Computed values

r2SCAN gives the (101) surface of V5B6 (Cmmm) a surface formation energy of 3.4 J/m2.